First-principles data

S in P3121, biaxially strained by +2.4% in the (11-20) plane by r2SCAN+D4 → energy relative to the unstrained cell 6.281 meV/atom, mean in-plane stress, positive in tension 1.635 GPa
FeCoB2 in P21/m, -2% biaxial strain in the (100) plane by PET-OMat-S (machine-learned potential) → energy relative to the unstrained cell 10.28 meV/atom, mean in-plane stress, positive in tension -10.69 GPa
WMoS4, two-dimensional crystal, -0.75% equibiaxial in-plane strain by Stillinger-Weber (force field) → energy relative to the unstrained cell 1.450 meV/atom, mean in-plane stress, positive in tension -1.126 N/m
ZnTe in P6422, biaxially strained by +1.5% in the (0001) plane by bond-order (force field) (remark: doubtful: it relaxed to a cell whose proportions differ from the given one's by over 8%) → energy relative to the unstrained cell 2.584 meV/atom, mean in-plane stress, positive in tension 1.100 GPa
cubic CdS in F-43m, uniaxial strain ∥ [001]: -2% by PBE+D3 → energy relative to the unstrained cell 0.777 meV/atom, uniaxial stress, positive in tension -0.470 GPa
Zr7C3N4 in C2/m, biaxially strained by +1.6% in the (001) plane by MACE-MPA-0 (machine-learned potential) → energy relative to the unstrained cell 10.56 meV/atom, mean in-plane stress, positive in tension 8.156 GPa
MnSe in Cmc21, uniaxial strain ∥ [010]: +2%, transverse dimensions constant by MACE-MPA-0+D3(BJ) (machine-learned potential) (remark: doubtful) → energy relative to the unstrained cell 1.887 meV/atom, uniaxial stress, positive in tension 1.197 GPa
In4SbAs2P in P-42m, -2% biaxial strain in the (110) plane by PBEsol → energy relative to the unstrained cell 7.448 meV/atom, mean in-plane stress, positive in tension -2.042 GPa
ScAuGe in P63mc, biaxially strained by +3% in the (11-20) plane by r2SCAN → energy relative to the unstrained cell 14.67 meV/atom, mean in-plane stress, positive in tension 4.040 GPa
CrFeB8 in P2/m, biaxially strained by -1.2% in the (001) plane by MACE-MPA-0 (machine-learned potential) → energy relative to the unstrained cell 3.474 meV/atom, mean in-plane stress, positive in tension -6.440 GPa
Cd2HgZnSe4 in Cm, +1% biaxial strain in the (001) plane by Stillinger-Weber (force field) → energy relative to the unstrained cell 1.575 meV/atom, mean in-plane stress, positive in tension 0.956 GPa
K4Na4SiGe3As8 in C2, biaxially strained by -1.2% in the (001) plane by PET-OMat-S (machine-learned potential) → energy relative to the unstrained cell 0.871 meV/atom, mean in-plane stress, positive in tension -0.401 GPa
Zn2SSe in P3m1, biaxially strained by +0.75% in the (0001) plane by LDA → energy relative to the unstrained cell 0.925 meV/atom, mean in-plane stress, positive in tension 1.128 GPa
gamma′-Pt3Al, uniaxial strain ∥ [110]: +1.5% by EAM (force field) → energy relative to the unstrained cell 1.750 meV/atom, uniaxial stress, positive in tension 2.409 GPa
LiCa3MgB3N6 in R-3m, +3.6% biaxial strain in the (0001) plane, other dimensions held by BLYP → energy relative to the unstrained cell 20.83 meV/atom, mean in-plane stress, positive in tension 6.684 GPa
wurtzite SiC, (10-10) biaxial strain, ε∥ = +1.5%, ε⊥ = 0 by Vashishta (force field) → energy relative to the unstrained cell 7.524 meV/atom, mean in-plane stress, positive in tension 7.512 GPa